We ran HSE on the point defect Os_Ga in GaN (charge +3, spin 1, about C3v symmetry, nucleus: Ga with 4 N at 1.91 to 2.07 Å, 3.27 Å from the atom with the most spin, mean of 6 alike) (remark: the isotropic part lacks core polarization) and found that its ⁶⁹Ga principal hyperfine coupling constant (smallest in magnitude) is 11.3 MHz, its middle principal value of A(⁶⁹Ga) by magnitude is 11.5 MHz and its gallium-69 hyperfine parameter along the principal axis of strongest coupling is 22.4 MHz.